At the r2SCAN meta-GGA level, HfTiO4 [Cm, no. 8] (biaxially strained by +2% in the (010) plane) (remark: doubtful) shows an electron effective mass of 5.39 m_e.

At the DFT (PBEsol) level, K2GeAs2 [Ibam, no. 72] (biaxially strained by +3% in the (001) plane) (remark: doubtful) shows an electron effective mass of 1.05 m_e.

At the DFT (PBE) level, Sn2ZnF6 [Immm, no. 71] shows an electron effective mass of 0.57 m_e.

According to r2SCAN meta-GGA, Ga3AlP3As [Cm, no. 8] (remark: doubtful) has an electron effective mass of 0.15 m_e.

At the DFT (PBE) level, NaTaS3 [R3c] (remark: doubtful) shows an electron effective mass of 0.85 m_e.

At the rev-vdW-DF2 level, RuO4 [C2/c, no. 15] (uniaxial strain ε = -1.6% along [001]) shows an electron effective mass of 2.38 m_e.

According to r2SCAN+D3(BJ), AlB3N4 [Imm2] (at 3 GPa) has an electron effective mass of 0.63 m_e.

According to rev-vdW-DF2, AlOCl [Pmmn, no. 59] has an electron effective mass of 0.39 m_e.

According to DFT-LDA, a 2D sheet of In6Se5S has an electron effective mass of 0.18 m_e.

According to DFT (PBE), TiSiO4 [Cmmm, no. 65] (biaxially strained by -1% in the (001) plane) has an electron effective mass of 0.85 m_e.

At the DFT (PBE) level, Na2PtO3 [Fddd, no. 70] (biaxially strained by -2% in the (001) plane) (remark: doubtful) shows an electron effective mass of 1.75 m_e.

According to mBJ, KAgSeO6 [P312, no. 149] (under 12 GPa) has an electron effective mass of 2.17 m_e.